Calculated properties

## KTlAg2S2 in P4/nmm, #129
hybrid DFT (HSE06) results
computed band gap: 1.2 eV

## Rb2CrTiCl6 in C2/m, #12
r2SCAN+U+rVV10 results
computed band gap: 1.2 eV

## ScAuSi in F-43m, #216
hybrid DFT (HSE06) results
computed band gap: 0.6 eV

## Mg2SiSe4 in Pmn21, #31
HSEsol results
computed band gap: 3.6 eV